First-principles data

Crystal; System; Method; Remark; Acidity constant pK_a at 25 °C
the aqueous equilibrium [Co(C2H7NO)(H2O)4]³⁺ ⇌ [Co(C2H6NO)(H2O)4]²⁺ + H⁺; ligand, in any protonation state: ethanolamine; r2SCAN-D4/SMD//B3LYP-D4 with 12 explicit outer waters; "the same calculation in ωB97M-V/SMD missed its lab check; the method's mean absolute error on like measurements is 2.6 log units"; 0.4
the aqueous equilibrium [Cr(NH2OH)(H2O)5]³⁺ ⇌ [Cr(NH2OH)(OH)(H2O)4]²⁺ + H⁺; ligand, in any protonation state: hydroxylamine; r2SCAN-D4/SMD//B3LYP-D4 with no outer waters and a literature proton hydration energy; "the same calculation in ωB97M-V/SMD missed its lab check; the method's mean absolute error on like measurements is 4.0 log units"; -4.2